| compound | system | functional | remark | result |
|---|---|---|---|---|
| HNEt2 adsorbed on bare NiSi(010), in the setting Pnma, whose b is the shortest axis | not dissociated, surface concentration 0.89E14 cm-2 | rev-vdW-DF2 | may include a relaxation of the slab itself; the thin slab distorts; the surface is metastable, as it has a lower form | shortest bond from adsorbate N to surface Si 1.98 Å |
| N(CH3)2 on Si-terminated CoSi2(111) | - | rev-vdW-DF2 | - | shortest bond from adsorbate N to surface Si 1.82 Å; shortest bond from adsorbate N to surface Co 2.15 Å; longest C-H bond length within the adsorbate 1.10 Å; C-N bond length within the adsorbate 1.47 Å |
| atomic N adsorbed on bare C54-TiSi2(001) | coverage of 0.64 nm⁻² | RPBE | may include a relaxation of the slab itself; the thin slab distorts; the surface is metastable, as it has a lower form | shortest bond from adsorbate N to surface Si 1.77 Å |
| imidazole adsorbed on amorphous SiO2 with 4.1 F per nm² | coverage 0.69 per nm², intact | r2SCAN+rVV10 | distant slab atoms move, so it may depend on the cell's size; one small patch, and a learned potential made the glass; the surface is metastable, as it has a lower form | shortest bond from adsorbate N to surface Si 1.89 Å; shortest hydrogen bond (N-H···F, from the adsorbate's H to the acceptor) 2.02 Å; largest change in C-N bond length on adsorption -0.029 Å; largest change in C-C bond length on adsorption -0.013 Å |
| adsorbed SiIN(C(CH3)(NCH3))(CH3) on the Si-terminated NiSi2(111) surface | - | rev-vdW-DF2 | - | shortest bond from adsorbate N to surface Si 1.90 Å; shortest bond from adsorbate Si to surface Ni 2.24 Å; shortest bond from adsorbate Si to surface Si 2.28 Å; longest C-N bond length within the adsorbate 1.47 Å; C-C bond length within the adsorbate 1.50 Å; N-Si bond length within the adsorbate 1.82 Å |
| monatomic N adsorbed on bare (100)-oriented silicon with p(2×2) dimer buckling | coverage of 0.85 nm⁻² | r2SCAN+rVV10 | - | shortest bond from adsorbate N to surface Si 1.63 Å |
| atomic N adsorbed on Co/Si-terminated CoSi(100) precovered with 15.4 Si per nm² | 1.17 nm² cell | rev-vdW-DF2 | the surface itself rearranges | shortest bond from adsorbate N to surface Si 1.77 Å |